Relaxed structures from a DFT study of these cases:
- SiH3(NSi2H6) adsorbed on a full inhibitor layer of aniline (bound by aniline → C6H6N* + ½ H2; 5.4 per nm²) on bare Cu(111)
- the reaction [C6H6N]* + SiH3(NSi2H6) → NSi2H6* + [C6H6N]SiH3 at a full inhibitor layer of aniline (bound by aniline → C6H6N* + ½ H2; 5.4 per nm²) on bare Cu(111)
- the reaction SiH3(NSi2H6) → SiH3* + NSi2H6* at a full inhibitor layer of aniline (bound by aniline → C6H6N* + ½ H2; 5.4 per nm²) on bare Cu(111)
- SiH3(NSi2H6) adsorbed on a full inhibitor layer of aniline (bound by aniline → C6H6N* + ½ H2; 5.4 per nm²), less one molecule per cell, on bare Cu(111)
- the reaction SiH3(NSi2H6) → SiH2(NSi2H6)* + H* at a full inhibitor layer of aniline (bound by aniline → C6H6N* + ½ H2; 5.4 per nm²), less one molecule per cell, on bare Cu(111)
- the reaction SiH3(NSi2H6) → SiH3* + NSi2H6* at a full inhibitor layer of aniline (bound by aniline → C6H6N* + ½ H2; 5.4 per nm²), less one molecule per cell, on bare Cu(111)
- the reaction [C6H6N]* + SiH3(NSi2H6) → NSi2H6* + [C6H6N]SiH3 at a full inhibitor layer of aniline (bound by aniline → C6H6N* + ½ H2; 5.4 per nm²), less one molecule per cell, on bare Cu(111)

They can include metastable forms and reference structures, such as a clean host or a free molecule. Learned potentials proposed many of the starting structures, and made any amorphous part.

A slab (C42Cu108H51N8Si3), relaxed in r2SCAN+rVV10 with the first 54 atoms held:
212
Lattice="13.0813 0 0 -6.5407 11.3288 0 0 0 30" pbc="T T F"
Cu 2.907 0 6
Cu 7.267 0 6
Cu 11.628 0 6
Cu 0.727 1.259 6
Cu 5.087 1.259 6
Cu 9.448 1.259 6
Cu -1.454 2.518 6
Cu 2.907 2.518 6
Cu 7.267 2.518 6
Cu 0.727 3.776 6
Cu 5.087 3.776 6
Cu 9.448 3.776 6
Cu -1.454 5.035 6
Cu 2.907 5.035 6
Cu 7.267 5.035 6
Cu -3.634 6.294 6
Cu 0.727 6.294 6
Cu 5.087 6.294 6
Cu -1.454 7.553 6
Cu 2.907 7.553 6
Cu 7.267 7.553 6
Cu -3.634 8.811 6
Cu 0.727 8.811 6
Cu 5.087 8.811 6
Cu -5.814 10.07 6
Cu -1.453 10.07 6
Cu 2.907 10.07 6
Cu 1.454 0 8.056
Cu 5.814 0 8.056
Cu 10.174 0 8.056
Cu -0.727 1.259 8.056
Cu 3.634 1.259 8.056
Cu 7.994 1.259 8.056
Cu 1.454 2.518 8.056
Cu 5.814 2.518 8.056
Cu 10.174 2.518 8.056
Cu -0.727 3.776 8.056
Cu 3.634 3.776 8.056
Cu 7.994 3.776 8.056
Cu -2.907 5.035 8.056
Cu 1.454 5.035 8.056
Cu 5.814 5.035 8.056
Cu -0.727 6.294 8.056
Cu 3.634 6.294 8.056
Cu 7.994 6.294 8.056
Cu -2.907 7.553 8.056
Cu 1.454 7.553 8.056
Cu 5.814 7.553 8.056
Cu -5.087 8.811 8.056
Cu -0.727 8.811 8.056
Cu 3.634 8.811 8.056
Cu -2.907 10.07 8.056
Cu 1.454 10.07 8.056
Cu 5.814 10.07 8.056
Cu 6.539 1.205 10.099
Cu 10.894 1.225 10.07
Cu 2.173 1.277 10.114
Cu -0.005 2.481 10.101
Cu 4.351 2.496 10.085
Cu 8.713 2.512 10.063
Cu 2.171 3.775 10.103
Cu 6.491 3.751 10.098
Cu 10.903 3.759 10.068
Cu 4.315 5 10.132
Cu 8.73 5.035 10.091
Cu 0.006 5.057 10.086
Cu -2.213 6.289 10.108
Cu 2.185 6.312 10.133
Cu 6.551 6.28 10.091
Cu 4.355 7.536 10.092
Cu -2.184 8.796 10.079
Cu 2.172 8.794 10.109
Cu -0.025 10.047 10.149
Cu 4.387 10.024 10.091
Cu -4.364 10.055 10.113
Cu -6.523 11.314 10.103
Cu -2.224 11.304 10.124
Cu 2.151 11.319 10.073
Cu -4.36 7.56 10.158
Cu 0.028 7.555 10.16
Cu 6.526 8.741 10.177
Cu 7.259 4.939 12.049
Cu 5.106 6.226 12.048
Cu 2.943 10.136 12.012
Cu 5.105 1.211 12.068
Cu 9.454 1.268 12.082
Cu 7.285 2.468 12.061
Cu 11.596 2.485 12.099
Cu 2.951 2.584 12.143
Cu 0.668 3.74 12.056
Cu 9.464 3.733 12.091
Cu -1.481 5.002 12.068
Cu -1.432 7.51 12.077
Cu 7.227 9.996 12.094
Cu 5.085 11.319 12.093
Cu 2.798 0.089 12.159
Cu 0.67 1.273 12.236
Cu 5.113 3.735 12.24
Cu 2.789 5.099 12.18
Cu -3.607 6.262 12.236
Cu 2.985 7.6 12.174
Cu -3.594 8.826 12.172
Cu -1.499 10.047 12.159
Cu 0.689 6.315 12.251
Cu 7.293 7.418 12.294
Cu 0.79 8.829 12.251
Cu 5.128 8.764 12.295
Cu 0.73 11.328 12.253
N 1.826 0.775 13.825
N 3.97 3.278 13.804
N -2.62 9.624 13.789
H 8.221 4.117 13.858
N 1.64 5.778 13.901
N 8.486 6.811 13.897
N 3.962 8.219 13.854
N 0.743 10.157 13.862
H -0.512 4.127 13.962
H 5.308 5.836 14.046
H -5.339 9.501 14.025
H -3.064 10.516 14.015
H 3.377 4.057 14.093
H 9.466 0.408 14.167
H 2.237 1.633 14.184
H 2.269 6.502 14.239
H 3.51 9.073 14.178
H -0.184 9.867 14.168
H 6.209 1.799 14.256
H -1.548 7.171 14.268
H -4.29 7.713 14.256
C 1.174 0.143 14.895
C -0.071 4.345 14.94
C 8.362 4.552 14.856
C -5.681 10.111 14.866
C 4.365 2.64 14.997
C 1.034 5.202 15.025
C 8.466 5.94 14.997
C 4.999 6.289 14.995
C 4.321 7.511 15.013
C -2.282 9.061 15.028
C 1.478 10.388 15.034
C 5.547 1.904 15.117
C 2.58 11.253 15.083
C -1.728 7.783 15.156
H 8.378 2.624 15.771
C 8.44 3.692 15.938
H 6.57 8.425 15.886
C 6.772 9.487 15.934
C 0.837 0.864 16.048
H -1.542 3.174 15.951
H 1.059 1.92 16.093
C 3.581 2.809 16.146
H 2.676 3.4 16.078
C -0.666 3.803 16.069
H 5.879 4.695 16.118
H -2.933 10.801 16.127
C 5.339 5.631 16.169
H 0.231 9.108 16.232
C -2.519 9.8 16.202
C 1.057 9.806 16.244
C 9.74 0.237 16.287
H 10.59 0.911 16.283
C 5.939 1.396 16.348
C 1.52 5.492 16.314
C 8.61 6.436 16.303
C 4.003 8.05 16.268
H 3.512 9.009 16.312
H 6.88 0.872 16.428
H 2.37 6.154 16.421
C -1.451 7.253 16.406
H -1.069 6.247 16.478
H 8.699 7.507 16.458
C 0.203 0.244 17.112
C 6.431 10.219 17.064
C 8.599 4.199 17.223
C -0.161 4.082 17.336
C 3.971 2.294 17.371
C 0.938 4.932 17.442
C 8.678 5.578 17.389
C 5.009 6.178 17.406
C 4.341 7.396 17.442
C -2.219 9.271 17.447
C 1.656 10.145 17.446
C 5.16 1.584 17.483
C 2.727 11.037 17.483
C -1.688 7.99 17.561
H 5.922 9.733 17.887
H -0.064 0.838 17.982
H 8.659 3.529 18.073
H 3.341 2.463 18.237
H -0.628 3.665 18.22
H 5.283 5.661 18.317
H -2.401 9.872 18.33
H 5.486 1.188 18.438
H 1.349 5.175 18.416
H 8.806 5.999 18.38
H 4.078 7.853 18.391
H 1.283 9.697 18.361
H 3.198 11.3 18.422
H -1.468 7.564 18.533
H 7.321 7.986 19.037
H 2.721 0.116 19.224
H 11.632 0.262 19.967
H -3.75 8.624 20.239
Si 7.848 8.585 20.288
Si 1.882 0.198 20.442
H 1.105 1.465 20.425
N -5.79 10.215 20.514
H 4.874 9.254 20.565
Si 5.618 10.511 20.839
H 7.426 7.73 21.428
H 2.779 0.211 21.627
H 5.38 10.909 22.25

A slab (C42Cu108H51N8Si3), relaxed in r2SCAN+rVV10 with the first 54 atoms held:
212
Lattice="13.0813 0 0 -6.5407 11.3288 0 0 0 30" pbc="T T F"
Cu 2.907 0 6
Cu 7.267 0 6
Cu 11.628 0 6
Cu 0.727 1.259 6
Cu 5.087 1.259 6
Cu 9.448 1.259 6
Cu -1.454 2.518 6
Cu 2.907 2.518 6
Cu 7.267 2.518 6
Cu 0.727 3.776 6
Cu 5.087 3.776 6
Cu 9.448 3.776 6
Cu -1.454 5.035 6
Cu 2.907 5.035 6
Cu 7.267 5.035 6
Cu -3.634 6.294 6
Cu 0.727 6.294 6
Cu 5.087 6.294 6
Cu -1.454 7.553 6
Cu 2.907 7.553 6
Cu 7.267 7.553 6
Cu -3.634 8.811 6
Cu 0.727 8.811 6
Cu 5.087 8.811 6
Cu -5.814 10.07 6
Cu -1.453 10.07 6
Cu 2.907 10.07 6
Cu 1.454 0 8.056
Cu 5.814 0 8.056
Cu 10.174 0 8.056
Cu -0.727 1.259 8.056
Cu 3.634 1.259 8.056
Cu 7.994 1.259 8.056
Cu 1.454 2.518 8.056
Cu 5.814 2.518 8.056
Cu 10.174 2.518 8.056
Cu -0.727 3.776 8.056
Cu 3.634 3.776 8.056
Cu 7.994 3.776 8.056
Cu -2.907 5.035 8.056
Cu 1.454 5.035 8.056
Cu 5.814 5.035 8.056
Cu -0.727 6.294 8.056
Cu 3.634 6.294 8.056
Cu 7.994 6.294 8.056
Cu -2.907 7.553 8.056
Cu 1.454 7.553 8.056
Cu 5.814 7.553 8.056
Cu -5.087 8.811 8.056
Cu -0.727 8.811 8.056
Cu 3.634 8.811 8.056
Cu -2.907 10.07 8.056
Cu 1.454 10.07 8.056
Cu 5.814 10.07 8.056
Cu 0.018 0.002 10.108
Cu 8.676 0.015 10.067
Cu 6.535 1.219 10.092
Cu 10.878 1.246 10.087
Cu 2.181 1.286 10.131
Cu 0.006 2.487 10.111
Cu 4.353 2.505 10.083
Cu 8.723 2.533 10.058
Cu 6.502 3.75 10.103
Cu 2.189 3.791 10.105
Cu 10.902 3.76 10.106
Cu -0.017 5.048 10.121
Cu 4.328 5.012 10.133
Cu 8.737 5.005 10.136
Cu 2.183 6.318 10.123
Cu 6.553 6.281 10.083
Cu 0.018 7.542 10.139
Cu 4.363 7.546 10.079
Cu -2.19 8.779 10.074
Cu 2.163 8.798 10.072
Cu -4.351 10.048 10.103
Cu -0.04 10.043 10.127
Cu 4.386 10.043 10.066
Cu -2.221 11.3 10.109
Cu -2.219 6.246 10.154
Cu 8.728 7.535 10.161
Cu 6.538 8.749 10.16
Cu 5.091 1.223 12.046
Cu 2.901 10.161 11.955
Cu 11.621 0 12.087
Cu 2.851 0.062 12.145
Cu 9.425 1.244 12.121
Cu -1.426 2.473 12.102
Cu 7.267 2.456 12.082
Cu 0.737 3.741 12.057
Cu 7.248 4.961 12.053
Cu 5.111 6.262 12.054
Cu -1.447 7.481 12.056
Cu 3.018 7.673 12.127
Cu -1.541 10.024 12.144
Cu 7.259 10.031 12.066
Cu 2.97 2.625 12.166
Cu 5.123 3.747 12.227
Cu -1.446 4.955 12.24
Cu 2.846 5.172 12.183
Cu 0.696 6.291 12.245
Cu -3.609 8.785 12.17
Cu 0.783 8.798 12.185
Cu 5.144 8.826 12.231
Cu 0.667 11.29 12.226
Cu 0.731 1.251 12.287
Cu 9.479 3.688 12.273
Cu 9.413 6.223 12.32
Cu 7.257 7.466 12.267
H 8.619 2.452 13.073
N 2.003 0.726 13.849
N 3.99 3.357 13.829
N 1.904 6.006 13.835
N 3.868 8.651 13.768
N -2.636 9.452 13.821
N 0.534 10.068 13.781
H -1.028 4.779 13.931
N 8.25 6.917 13.909
H 3.374 9.531 13.937
H 7.028 4.475 13.988
H 2.318 6.917 14.032
H -0.364 9.627 13.978
H 2.495 1.569 14.136
H 3.535 4.234 14.078
H -1.46 7.021 14.061
H 7.234 9.684 14.082
H -3.069 10.328 14.104
H 10.665 0.455 14.165
H 5.204 0.947 14.247
H -0.322 1.537 14.197
Si 10.658 4.075 14.273
H -4.403 7.775 14.252
H 0.938 3.54 14.362
H 5.051 6.308 14.426
H 8.281 1.007 14.546
C 7.406 4.854 14.944
C 1.592 0.091 15.021
C 7.98 6.126 15.029
C -1.671 7.529 15.006
C 4.247 8.213 15.046
C -2.277 8.785 15.003
C -5.619 10.192 15.024
Si 11.562 1.276 15.057
C 4.967 1.516 15.149
C 4.362 2.773 15.05
H 10.067 5.157 15.073
C 1.6 5.462 15.085
C 1.058 10.366 15.056
C 1.097 4.168 15.239
C 8.181 0.271 15.337
C 4.832 6.966 15.27
N 10.909 2.822 15.488
H 6.883 3.036 15.939
H 0.402 8.516 15.909
H 3.575 10.018 15.995
C 7.301 4.028 16.051
H -0.858 5.921 16.141
C 0.854 9.474 16.116
C 4.094 3.464 16.243
H 3.632 4.44 16.193
C 1.838 6.215 16.248
C -1.332 6.891 16.186
H 2.235 7.217 16.157
H 6.632 8.601 16.172
C 4.002 9.038 16.154
C 7.109 9.568 16.208
H 11.851 0.515 16.292
C 1.867 0.677 16.268
H 2.414 1.609 16.3
C 8.382 6.563 16.301
C -2.533 9.374 16.252
H -3.009 10.343 16.289
H 5.74 0.006 16.447
C 5.28 0.98 16.391
H -4.242 7.538 16.402
C 0.845 3.662 16.502
C 8.506 0.609 16.64
H 0.487 2.649 16.597
C 5.127 6.556 16.561
H 5.578 5.589 16.715
H 8.874 1.603 16.839
Si 10.892 3.209 17.205
C 7.693 4.483 17.306
H -1.942 4.641 17.429
C 8.228 5.761 17.419
C -1.584 7.487 17.414
C 4.288 8.617 17.44
C -2.188 8.739 17.434
C 1.182 9.817 17.416
C -5.711 10.17 17.435
C 1.477 0.071 17.452
C 4.415 2.928 17.478
C 1.59 5.698 17.507
C 5.007 1.674 17.564
C 1.083 4.412 17.647
C 4.85 7.365 17.656
C 1.739 11.061 17.693
H -1.175 2.384 17.904
H 9.624 2.877 17.881
H 7.568 3.849 18.174
H 0.993 9.104 18.211
H -1.314 6.978 18.332
H 4.08 9.283 18.269
H 1.706 0.562 18.392
H 4.197 3.503 18.371
H 8.549 6.14 18.384
H 1.8 6.309 18.377
H -2.403 9.235 18.375
H 7.078 9.676 18.353
H 5.263 1.238 18.522
H 0.878 3.993 18.625
H 8.519 0.024 18.709
H 5.086 7.023 18.656

A slab (C42Cu108H51N8Si3), relaxed in r2SCAN+rVV10 with the first 54 atoms held:
212
Lattice="13.0813 0 0 -6.5407 11.3288 0 0 0 30" pbc="T T F"
Cu 2.907 0 6
Cu 7.267 0 6
Cu 11.628 0 6
Cu 0.727 1.259 6
Cu 5.087 1.259 6
Cu 9.448 1.259 6
Cu -1.454 2.518 6
Cu 2.907 2.518 6
Cu 7.267 2.518 6
Cu 0.727 3.776 6
Cu 5.087 3.776 6
Cu 9.448 3.776 6
Cu -1.454 5.035 6
Cu 2.907 5.035 6
Cu 7.267 5.035 6
Cu -3.634 6.294 6
Cu 0.727 6.294 6
Cu 5.087 6.294 6
Cu -1.454 7.553 6
Cu 2.907 7.553 6
Cu 7.267 7.553 6
Cu -3.634 8.811 6
Cu 0.727 8.811 6
Cu 5.087 8.811 6
Cu -5.814 10.07 6
Cu -1.453 10.07 6
Cu 2.907 10.07 6
Cu 1.454 0 8.056
Cu 5.814 0 8.056
Cu 10.174 0 8.056
Cu -0.727 1.259 8.056
Cu 3.634 1.259 8.056
Cu 7.994 1.259 8.056
Cu 1.454 2.518 8.056
Cu 5.814 2.518 8.056
Cu 10.174 2.518 8.056
Cu -0.727 3.776 8.056
Cu 3.634 3.776 8.056
Cu 7.994 3.776 8.056
Cu -2.907 5.035 8.056
Cu 1.454 5.035 8.056
Cu 5.814 5.035 8.056
Cu -0.727 6.294 8.056
Cu 3.634 6.294 8.056
Cu 7.994 6.294 8.056
Cu -2.907 7.553 8.056
Cu 1.454 7.553 8.056
Cu 5.814 7.553 8.056
Cu -5.087 8.811 8.056
Cu -0.727 8.811 8.056
Cu 3.634 8.811 8.056
Cu -2.907 10.07 8.056
Cu 1.454 10.07 8.056
Cu 5.814 10.07 8.056
Cu 8.682 0.003 10.061
Cu 6.527 1.208 10.083
Cu 10.89 1.237 10.104
Cu 2.182 1.276 10.136
Cu 0.01 2.478 10.108
Cu 4.35 2.502 10.085
Cu 8.724 2.528 10.059
Cu 6.496 3.74 10.103
Cu 2.181 3.783 10.118
Cu 10.896 3.762 10.064
Cu 4.323 5.007 10.134
Cu 8.731 5.015 10.111
Cu 0.004 5.051 10.097
Cu -2.222 6.269 10.127
Cu 2.186 6.318 10.127
Cu 6.548 6.283 10.079
Cu 4.36 7.547 10.079
Cu 0.024 7.551 10.144
Cu -2.185 8.788 10.076
Cu 2.169 8.804 10.083
Cu -4.349 10.05 10.105
Cu 4.4 10.053 10.09
Cu -6.521 11.327 10.111
Cu -2.219 11.295 10.121
Cu 8.718 7.546 10.158
Cu 6.529 8.746 10.168
Cu -0.021 10.063 10.173
Cu 5.069 1.212 12.049
Cu 7.229 4.952 12.037
Cu 2.926 10.162 11.971
Cu 11.66 0.023 12.143
Cu 9.446 1.26 12.113
Cu -1.444 2.525 12.107
Cu 7.252 2.462 12.069
Cu 9.437 3.741 12.141
Cu 0.703 3.751 12.076
Cu -1.441 5.007 12.116
Cu 5.101 6.255 12.051
Cu -1.434 7.495 12.058
Cu 3.011 7.653 12.131
Cu 7.269 9.995 12.062
Cu 2.835 0.049 12.177
Cu 2.956 2.608 12.172
Cu 5.106 3.738 12.236
Cu 2.834 5.154 12.188
Cu -3.604 8.782 12.172
Cu 0.803 8.824 12.206
Cu -1.533 10.029 12.169
Cu 0.732 1.258 12.27
Cu 9.425 6.237 12.259
Cu 0.703 6.304 12.252
Cu 7.257 7.438 12.292
Cu 5.137 8.818 12.259
Cu 0.687 11.323 12.365
H 8.037 1.36 13.053
N 3.962 3.298 13.832
N 1.881 5.966 13.847
N 3.862 8.536 13.797
N -2.644 9.367 13.846
H 12.286 0.545 13.912
N 1.891 0.684 13.871
H 9.328 3.833 13.857
N 8.299 6.744 13.903
N 0.521 10.03 13.862
H 7.07 4.291 13.976
H 3.333 9.385 13.993
H -0.365 9.536 13.98
Si 10.84 3.476 14.062
H 3.526 4.183 14.09
H -1.499 6.901 14.07
H 2.321 6.857 14.072
H 7.261 9.56 14.064
H -3.076 10.238 14.147
H 5.082 0.834 14.243
H 2.359 1.535 14.176
H 0.799 3.526 14.254
H -4.351 7.593 14.264
H 5.14 6.21 14.362
H 3.528 11.312 14.408
H -1.763 4.763 14.623
C 7.465 4.656 14.93
Si 11.239 0.666 15.012
H 8.061 0.956 15.013
C 8.067 5.918 15.013
C -1.72 7.402 15.018
C -2.314 8.667 15.021
C -5.613 10.06 15.016
C -5.017 11.326 15.034
C 4.86 1.408 15.145
C 4.301 2.686 15.05
C 1.564 5.374 15.072
C 4.249 8.051 15.058
C 1.01 4.097 15.162
C 4.89 6.824 15.23
C 0.975 10.212 15.191
N 10.934 2.326 15.379
C 7.983 0.105 15.677
H 0.466 8.212 15.729
H 6.86 2.863 15.929
C 7.323 3.835 16.04
H 6.706 8.409 16.129
C 0.816 9.163 16.1
H 3.432 9.744 16.099
C 4.044 3.374 16.246
H 3.612 4.363 16.198
H -0.919 5.787 16.158
C -1.398 6.753 16.2
H 2.295 7.028 16.235
C 3.952 8.803 16.205
C 7.142 9.395 16.186
H 11.661 0.009 16.266
C 1.78 0.565 16.293
H 2.292 1.515 16.346
C 1.846 6.047 16.272
C 8.475 6.338 16.288
C -2.598 9.234 16.274
H -3.082 10.198 16.314
C 5.136 0.85 16.387
H 0.358 2.525 16.428
C 0.756 3.526 16.395
H -4.158 7.316 16.398
H -0.987 11.186 16.441
C 5.21 6.375 16.503
H 5.696 5.421 16.616
C 8.231 0.265 17.033
Si 10.914 2.82 17.064
H -1.934 4.27 17.151
C 7.734 4.275 17.293
H 8.522 1.239 17.395
C 8.306 5.537 17.404
C -1.665 7.339 17.43
C -5.713 9.988 17.423
C 4.339 2.821 17.48
C 1.582 5.471 17.504
C 4.28 8.353 17.471
C -2.275 8.587 17.454
C 1.061 9.327 17.452
C -5.123 11.245 17.465
C 4.885 1.547 17.563
C 1.032 4.199 17.579
C 4.911 7.127 17.632
H 9.642 2.552 17.749
H -1.152 2.047 17.822
C 1.498 10.554 17.934
H 0.91 8.488 18.121
H 7.59 3.647 18.163
H -1.407 6.82 18.346
H 4.034 8.97 18.328
H 7.097 9.465 18.332
H 1.629 0.396 18.415
H 4.132 3.398 18.375
H 8.634 5.909 18.369
H 1.828 6.023 18.405
H -2.51 9.071 18.396
H 5.116 1.095 18.52
H 0.823 3.731 18.534
H 5.176 6.756 18.615
H 1.678 10.706 18.992

A slab (C42Cu108H42N7), relaxed in r2SCAN+rVV10 with the first 54 atoms held:
199
Lattice="13.0813 0 0 -6.5407 11.3288 0 0 0 27.5" pbc="T T F"
Cu 2.907 0 6
Cu 7.267 0 6
Cu 11.628 0 6
Cu 0.727 1.259 6
Cu 5.087 1.259 6
Cu 9.448 1.259 6
Cu -1.454 2.518 6
Cu 2.907 2.518 6
Cu 7.267 2.518 6
Cu 0.727 3.776 6
Cu 5.087 3.776 6
Cu 9.448 3.776 6
Cu -1.454 5.035 6
Cu 2.907 5.035 6
Cu 7.267 5.035 6
Cu -3.634 6.294 6
Cu 0.727 6.294 6
Cu 5.087 6.294 6
Cu -1.454 7.553 6
Cu 2.907 7.553 6
Cu 7.267 7.553 6
Cu -3.634 8.811 6
Cu 0.727 8.811 6
Cu 5.087 8.811 6
Cu -5.814 10.07 6
Cu -1.453 10.07 6
Cu 2.907 10.07 6
Cu 1.454 0 8.055
Cu 5.814 0 8.055
Cu 10.174 0 8.055
Cu -0.727 1.259 8.055
Cu 3.634 1.259 8.055
Cu 7.994 1.259 8.055
Cu 1.454 2.518 8.055
Cu 5.814 2.518 8.055
Cu 10.174 2.518 8.055
Cu -0.727 3.776 8.055
Cu 3.634 3.776 8.055
Cu 7.994 3.776 8.055
Cu -2.907 5.035 8.055
Cu 1.454 5.035 8.055
Cu 5.814 5.035 8.055
Cu -0.727 6.294 8.055
Cu 3.634 6.294 8.055
Cu 7.994 6.294 8.055
Cu -2.907 7.553 8.055
Cu 1.454 7.553 8.055
Cu 5.814 7.553 8.055
Cu -5.087 8.811 8.055
Cu -0.727 8.811 8.055
Cu 3.634 8.811 8.055
Cu -2.907 10.07 8.055
Cu 1.454 10.07 8.055
Cu 5.814 10.07 8.055
Cu 6.534 1.209 10.097
Cu 10.892 1.232 10.074
Cu 2.175 1.28 10.137
Cu -0.002 2.476 10.111
Cu 4.346 2.5 10.086
Cu 8.713 2.515 10.066
Cu 6.488 3.748 10.094
Cu 2.175 3.779 10.112
Cu 10.906 3.754 10.073
Cu 4.32 5.002 10.137
Cu 8.732 5.03 10.091
Cu 0.005 5.055 10.094
Cu -2.217 6.281 10.109
Cu 2.188 6.316 10.131
Cu 6.551 6.28 10.086
Cu 4.361 7.538 10.084
Cu -2.186 8.791 10.08
Cu 2.174 8.799 10.095
Cu -0.032 10.047 10.143
Cu 4.386 10.034 10.078
Cu -4.354 10.057 10.113
Cu -6.523 11.319 10.099
Cu -2.224 11.302 10.128
Cu 2.145 11.327 10.07
Cu -4.358 7.554 10.161
Cu 0.028 7.55 10.15
Cu 6.535 8.746 10.165
Cu 7.259 4.94 12.033
Cu 2.93 10.158 11.997
Cu 11.623 0.003 12.091
Cu 5.098 1.216 12.061
Cu 9.45 1.269 12.094
Cu 7.285 2.461 12.061
Cu 11.6 2.489 12.12
Cu 0.672 3.739 12.062
Cu 9.465 3.729 12.104
Cu -1.479 4.987 12.087
Cu 5.112 6.237 12.054
Cu -1.432 7.492 12.063
Cu 7.251 10.012 12.07
Cu 2.816 0.084 12.189
Cu 2.958 2.602 12.168
Cu 5.116 3.735 12.247
Cu 2.816 5.128 12.184
Cu 3.011 7.635 12.153
Cu -3.604 8.809 12.181
Cu 0.796 8.813 12.213
Cu 5.144 8.8 12.246
Cu -1.518 10.03 12.164
Cu 0.71 11.32 12.242
Cu 0.668 1.247 12.273
Cu 9.455 6.242 12.25
Cu 0.693 6.294 12.255
Cu 7.282 7.43 12.293
N 3.955 3.315 13.832
N 3.944 8.424 13.807
N -2.602 9.487 13.817
N 0.692 10.123 13.828
N 1.817 0.772 13.856
H 7.503 4.211 13.852
N 1.818 5.878 13.862
N 8.393 6.796 13.893
H 0.302 3.639 14.111
H 3.47 4.171 14.101
H 2.324 6.717 14.139
H -1.565 6.97 14.061
H 3.47 9.29 14.062
H 7.271 9.614 14.058
H -0.211 9.733 14.098
H -3.034 10.359 14.119
H 5.406 1.024 14.173
H 2.256 1.64 14.159
H 5.206 6.034 14.225
H 8.978 0.788 14.333
H -4.334 7.672 14.273
C 7.87 4.575 14.82
C 1.448 0.089 15.026
C 4.35 2.707 15.036
C 1.362 5.282 15.044
C 8.29 5.901 14.968
C -1.695 7.521 14.999
C 4.367 7.864 15.025
C -2.242 8.809 14.995
C -5.628 10.127 15.01
C 1.359 10.39 15.037
C 5.089 1.524 15.093
C 0.594 4.113 15.054
C 4.989 6.618 15.124
C 8.763 0.152 15.192
H 7.508 2.668 15.713
C 7.851 3.681 15.879
H -1.024 5.857 16.149
H 6.802 8.43 16.127
H 0.419 8.752 16.07
H 3.743 9.581 16.141
H -0.447 2.647 16.205
C 0.154 3.547 16.241
H 3.402 4.215 16.237
C -1.383 6.875 16.184
C 4.151 8.584 16.209
C -2.457 9.423 16.239
C 7.178 9.443 16.181
C 1.063 9.618 16.175
H 6.048 0.073 16.333
C 1.668 0.682 16.279
C 5.468 0.982 16.313
H 2.098 1.674 16.325
C 3.986 3.305 16.253
C 1.681 5.862 16.285
C 8.641 6.309 16.264
H 2.273 6.771 16.311
H -2.905 10.408 16.27
C 9.26 0.499 16.443
H 5.852 5.151 16.413
C 5.355 6.108 16.362
H -4.136 7.335 16.43
H 9.9 1.37 16.532
C 8.236 4.096 17.149
C 8.617 5.422 17.329
C -1.563 7.512 17.407
C 4.481 8.056 17.444
C -2.109 8.79 17.422
C -5.688 10.045 17.417
C 1.536 9.986 17.423
C 1.362 0.009 17.453
C 5.118 1.595 17.51
C 4.37 2.765 17.468
C 0.493 4.119 17.464
C 1.262 5.28 17.471
C 5.084 6.808 17.533
C 2.36 11.1 17.572
H 8.215 3.4 17.979
H 8.909 5.779 18.31
H -1.309 7 18.327
H 4.289 8.644 18.335
H 1.261 9.388 18.285
H 7.173 9.505 18.33
H 1.549 0.501 18.402
H 4.078 3.271 18.383
H 0.16 3.669 18.39
H 1.535 5.75 18.41
H -2.284 9.305 18.361
H 9.266 0.062 18.549
H 5.43 1.162 18.453
H 5.368 6.389 18.491
